[PET-OMat-S (machine-learned potential)] Ca2BiI (space group P4/mmm): lowest optical phonon at the zone centre (negative if imaginary) = 37.73 cm⁻¹